{"compound": "WCo", "space_group": "Pmma", "system": "-0.75% biaxial strain in the (001) plane", "method": "r2SCAN+rVV10", "volume [Å³/atom]": 12.5}
{"compound": "O8Pd3", "space_group": "R-3, rhombohedral", "method": "SevenNet-l3i5 (machine-learned potential)", "volume [Å³/atom]": 11.1}